First-principles data

| compound | system | method | d(Ga–F) for the bond broken by the reaction [Å] | Mayer bond order (MBO) of the Ga–F bond cleaved during the reaction | d(H–P) for the bond broken by the reaction [Å] | Mayer bond order (MBO) of the H–P bond cleaved during the reaction | r_Ga–P (bond formed during the reaction) [Å] | gallium-phosphorus bond order from Mayer analysis for the bond that the reaction forms |
|---|---|---|---|---|---|---|---|---|
| entrance-channel complex of the gas-phase GaF3 + PH3 → Ga(PH2)F2 + HF protolysis | in the singlet electronic state | ωB97X-D3(BJ) | 1.76 | 0.96 | 1.41 | 0.96 | 2.46 | 0.52 |